crystal & space group & case & functional & ε(0) \\
\hline
Ag2ScNaCl6 & No. 146 & +0.75% biaxial strain in the (0001) plane & r²SCAN & 9.4 \\
Li$_5$NaO$_6$ & Cm, No. 8 & - & GGA-PBEsol & 11.1 \\